Calculated properties

## gas-phase reaction Si(NMe2)3(OPh) → Si(NMe2)3 + OPh
r2SCAN-D4//PBE0-D3(BJ) results
remark: not checked against measurements
bond dissociation enthalpy at 298 K: 406.4 kJ/mol

## bare (110) face of molybdenum, MoCl5 adsorbed on a full inhibitor layer of trichloro(propyl)silane (bound by Si(nPr)Cl3 → SiC3H7* + 3 Cl*; 2.0 per nm²), cell footprint 1.54 nm²
transition-state theory on rev-vdW-DF2//r2SCAN+rVV10 results
remark: not checked against measurements; the inhibitors move aside, over an unknown barrier; with estimated vibrations
Arrhenius activation energy of molecular desorption (400 °C): 1.59 eV
log10 of the rate constant of molecular desorption in s⁻¹ (250 °C): 2.7
log10 of the rate constant of molecular desorption in s⁻¹ (400 °C): 6.2
log10 of the rate constant of molecular desorption in s⁻¹ (550 °C): 8.3

## gaseous Ag(dmap), dmap: 1-dimethylamino-2-propoxo
PBE0-D3(BJ) results
Ag-O distance (centre to ligand): 2.098 Å
Ag-N distance (centre to ligand): 2.427 Å
intrinsic atomic orbital charge on the central Ag: 0.63 e
Bader charge on the central Ag: 0.56 e

## silicon (Si) (space group Fd-3m, no. 227), interstitial aluminum atom at a 30° Shockley partial dislocation, Burgers vector 1/6⟨112⟩, line along ⟨110⟩, glide plane (111), core structure: glide set, with its core atoms paired along the line, one defect per 15.4 Å of line
r²SCAN results
distance from Al to its nearest atom (in the bulk, charge +1): 2.48 Å
Löwdin charge of Al (in the bulk, charge +1): 0.24 e

## AlMeCl2 adsorbed on hydroxylated anatase TiO2(001), with 4.7 terminal OH per nm², coverage 0.78 per nm², intact
rev-vdW-DF2//r2SCAN+rVV10 results
remark: not checked against measurements; the real surface's reconstruction is left out; counts from the monomer, though the vapour can be largely dimers
adsorption energy (negative if bound): -1.69 eV

## interstitial H in amorphous In-Ga-O with an In/Ga atomic ratio of 1/2, realization no. 3 of the 180-atom cell
HSE06 (relaxed in HSE06) results
remark: a learned potential made the glass; not checked against measurements; the RPA puts such levels lower in energy
transition level below conduction band (+1/-1, between each charge's most stable site, counting only the hydride at -1): -0.69 eV
transition level below conduction band (+1/-1, between each charge's most stable site): -0.54 eV

## Σ27 (115)[1-10] symmetric tilt grain boundary in fcc Al
RPBE results
remark: not checked against measurements
work of separation: 1.39 J/m²

## polar Pca2₁ ZrO2 with cation-site fractions of 6.25% Lu and 6.25% Nb, at zero stress, single quasirandom Zr28Lu2Nb2O64 supercell without domain walls, tensor axes: 1 long axis, 3 along P (P = 0 in fluorite)
DFT-LDA results
remark: not checked against measurements
piezoelectric constant e33: -1.75 C/m²
piezoelectric constant e31: -1.31 C/m²
piezoelectric constant e32: -1.69 C/m²
piezoelectric constant e15: -0.19 C/m²
piezoelectric constant e24: 0.81 C/m²

## germanium (Ge) (space group Fd-3m, no. 227), ordered substitutional alloy with Si occupying 1/2 of the Ge sites, neutral GeSi supercell, space group F-43m, uniaxial tension along [111], all other stress components relaxed
r²SCAN results
true tensile stress (at 1% tensile strain): 1.72 GPa
true tensile stress (at 2.5% tensile strain): 4.25 GPa
true tensile stress (at 5% tensile strain): 8.16 GPa
true tensile stress (at 7.5% tensile strain): 11.5 GPa
true tensile stress (at 10% tensile strain): 14.2 GPa
true tensile stress (at 12.5% tensile strain): 16.3 GPa

## antipolar orthorhombic (Pbca) ZrO2 with Si on 12.5% of the cation sites, with the dopants filling adjacent cation planes in turn, normal to the polar phase's c axis, variable-cell relaxation to zero stress, Zr28Si4O64 supercell
r2SCAN+rVV10 results
remark: not checked against measurements; the monoclinic phase is strongly distorted
energy relative to the monoclinic phase: 65.8 meV per formula unit

## the gas-phase reaction CH3OH → CH2OH + H
r2SCAN+rVV10//PBE0-D3(BJ) results
remark: not checked against measurements
reaction enthalpy at 298 K: 379.2 kJ/mol

## amorphous In-Zn-O with In:Zn = 1:3, O atom (bonded to 1 In and 3 Zn; 2.74 Å from the defect) at an O vacancy holding two H (charge 0; as two H on metals; the missing O was bonded to 1 In and 3 Zn; nearest metals Zn at 1.9 Å, Zn at 2.1 Å, Zn at 2.2 Å, In at 2.3 Å and Zn at 3.0 Å)
HSE06 on r2SCAN geometries results
remark: such values missed their lab check; a learned potential made the glass
quadrupole coupling C_Q of ¹⁷O: -2.10 MHz

## adsorbate-free MgO(100), ligand transfer O* + SOCl2 → O-SOCl* + Cl*, which hands Cl to a top Mg atom (originally bonded to 5 O), simulation cell with a 1.41 nm² cross-section parallel to the surface
RPBE//r2SCAN+rVV10 results
remark: not checked against measurements
adsorption energy before reaction (negative if bound): -0.71 eV
reaction energy (from the separated reactants to the product, at the best site found): -0.36 eV

## amorphous indium gallium zinc oxide with an atomic ratio of In:Ga:Zn = 3:2:1, O atom (bonded to 1 In and 2 Ga; 3.78 Å from the defect) at interstitial H (charge +1; as a hydroxyl; nearest metals In at 2.6 Å, Ga at 2.6 Å, In at 2.8 Å, In at 3.1 Å and In at 3.1 Å)
LAK on r2SCAN geometries results
remark: such values missed their lab check; a learned potential made the glass; includes a lasting rearrangement of the glass; the sign means little, as η is near 1
quadrupole coupling C_Q of ¹⁷O: -4.30 MHz

## TiCl4–TiSi2(131) adsorption system (Strukturbericht C54 substrate, Si/Ti termination, Miller indices in the a < b < c setting)
RPBE//rev-vdW-DF2 results
remark: the same calculation in rev-vdW-DF2 missed its lab check
adsorption energy (negative if bound): -1.53 eV
formation energy (against Ti(s), HCl(g) and H2(g)): -6.20 eV

## amorphous InGaZnO4 surface with an OH density of 6.9 nm⁻², reaction O-H* + Hf(NMe2)4 → O-Hf(NMe2)3* + HNMe2 (Hf(NMe2)4 = tetrakis(dimethylamido)hafnium) at a full inhibitor layer of butanethiol (bound by BuSH + OH* → C4H9S* + H2O; 5.2 per nm²), less one molecule per cell,, cell footprint 1.16 nm²
optB88-vdW//r2SCAN+rVV10 results
remark: not checked against measurements; a surface atom is drawn up, over an unknown barrier; one patch of a glass that a learned potential made; the slab has a lower form
reaction energy (from the separated reactants to the adsorbed products): -0.16 eV
reaction energy (from the separated reactants to the separated products): -0.32 eV

## CoAl (space group Pm-3m), free-standing 4.99 nm thick (110) film, 25 atomic layers
RPBE on rescaled PBEsol geometries results
remark: not checked against measurements
excess energy over the bulk crystal (0 K): 0.057 eV/atom
excess energy per nominal surface area (0 K): 1.96 J/m²

## P42/nmc Hf0.5Zr0.5O2 containing 6.25 cation% La, 3.12 cation% Ge and compensating vacancies on 1.56% of O sites, zero stress, one Zr15Hf14La2GeO63 special quasirandom structure (SQS)
HSE06 on r2SCAN+rVV10 geometries results
remark: not checked against measurements
computed band gap (counting any defect levels): 5.8 eV

## silicon nitride (Si3N4), PKA on the N sublattice, β-Si3N4, site off the C_3 axes, CN = 3 (Si), 182-atom cell, T = 0 K, initial velocity ∥ [-0.28 -0.4 0.68 1], 27° from a PKA→neighbor bond, impact parameter b = 0.5 Å to N at 2.8 Å along the path
r2SCAN molecular dynamics results
remark: not checked against measurements; from the kinematics of one head-on collision with a free atom
minimum Xe ion energy to give the threshold recoil (for any lasting damage): 74.6 eV
minimum electron energy to give the threshold recoil (for any lasting damage): 145 keV

## reactant-side complex (gas-phase insertion, GaF3 + SiCl2 → Ga(SiCl2F)F2), multiplicity = 1
ωB97X-D3(BJ) results
entropy at 298 K and 1 bar relative to the separated reactants: -151.1 J/(mol K)
Ga-Cl distance (additional bond between the two reactants): 2.21 Å
Ga-Cl Mayer bond order (additional bond between the two reactants): 0.79
total Hirshfeld charge on the first reactant's atoms: -0.09 e

## zinc-blende silicon carbide, (N_C–V_Si) defect complex, 3C polytype, charge 0, spin 3/2, about C3v symmetry, nucleus: Si with 4 C at 1.88 to 1.89 Å, 4.61 Å from the atom with the most spin, mean of 6 alike
DD-PBE0 on HSE06 geometries results
remark: a state with opposed spins is lower; not HSE06's ground state; the isotropic part lacks core polarization
isotropic ²⁹Si hyperfine coupling a: -2.11 MHz
axial ²⁹Si hyperfine coupling b (A∥ = a + 2b): -0.43 MHz

## 6-atom Al cluster on α-cristobalite SiO2(101) at 4.9 F nm⁻², non-reacted adsorption configuration
GGA-PBEsol results
remark: the same calculation in r2SCAN+rVV10 missed its lab check; rests on an intact structure that is metastable against reacting with the surface; the flat form isn't level
energy of the heaped or upright form less the flat-lying form: -1.01 eV

## vacuum-separated ZrO2 (011) slab containing 7 cation layers and constructed from the monoclinic structure (space group P21/c), no adsorbates
r2SCAN+rVV10 results
remark: not checked against measurements
surface energy (mean of both faces): 1.9 J/m2
energy relative to the bulk monoclinic (P21/c) phase: 659.6 meV per cation
magnitude of the difference between its faces' vacuum levels: 0.39 eV

## supported Au_6 cluster on 1L HfS2 (1T polytype), lowest-energy structure found, unreacted with the surface
r2SCAN+rVV10 results
remark: this method missed its lab check
energy per atom relative to the bulk metal: 1.31 eV
binding energy per atom against free atoms (positive if bound): 2.51 eV
energy to split into adsorbed clusters of 4 and 2 atoms: 1.79 eV
energy to split into adsorbed clusters of 3 and 3 atoms: 1.64 eV